Calculated properties

1. AgIn2PSe2 [I-4m2, #119], biaxially strained by +1% in the (001) plane: CAM-B3LYP calculated minimum vertical band gap 3.338 eV
2. Pb2HfSnO6 [Imm2]: mBJ calculated minimum vertical band gap 2.953 eV
3. FrCsAt2 [P4/mmm], -1.6% biaxial strain in the (001) plane: SCAN0 calculated minimum vertical band gap 4.637 eV
4. Ba3Zr2PbO9 [P-3m1, #164], biaxially strained by -1.5% in the (0001) plane: B1WC calculated minimum vertical band gap 4.757 eV
5. Mg2CdHgSe4 [Pm, #6], ε_biax = +1.5% in the (100) plane, all other strains zero: DD-RSH-CAM calculated minimum vertical band gap 2.266 eV
6. Ac2O3 [P-3m1], at 12 GPa: r2SCAN meta-GGA calculated minimum vertical band gap 4.276 eV
7. zinc-blende Si0.5Ge0.5 [F-43m, #216], external pressure of 1.5 GPa: HSE06 hybrid DFT calculated minimum vertical band gap 2.808 eV
8. Y2Sc3In2N7 [R3m, #160], biaxially strained by -4.5% in the (0001) plane: DD-PBE0 calculated minimum vertical band gap 1.570 eV
9. NaZnAs [P63mc]: QSGW calculated minimum vertical band gap 1.324 eV
10. In2TlAl2Sb5 [Imm2, #44], external pressure of 6 GPa: DFT-LDA calculated minimum vertical band gap 0.564 eV
11. PbSiTeO6 [P312, #149]: MGGAC calculated minimum vertical band gap 3.310 eV
12. Nb4Ir4Ga2BiSb [I-4]: HSEsol calculated minimum vertical band gap 1.022 eV, hole effective mass (harmonic mean over directions) 0.445 m_0, polycrystalline shear modulus in the Voigt-Reuss-Hill approximation 82.99 GPa, Young's modulus (Voigt–Reuss–Hill average) 219.2 GPa, C11 299.8 GPa, C12 157.1 GPa
13. Na3YO3 [Pm-3m, #221], cell parameters taken from Na3LaO3: DFT-LDA calculated minimum vertical band gap 1.607 eV
14. ordered Hf0.5Zr0.5O2 [Pmn21, #31], [100] axis strained uniaxially by -1.5%: HSE06 hybrid DFT calculated minimum vertical band gap 4.483 eV
15. rock-salt CaTe, biaxially strained by -2.4% in the (001) plane: GW (G0W0@PBE) calculated minimum vertical band gap 3.791 eV
16. Cu3TaS3Te [R3m, #160]: evGW0@PBEsol (remark: doubtful: the step to a band edge, which was taken from another method's bands, may not hold here) calculated minimum vertical band gap 3.159 eV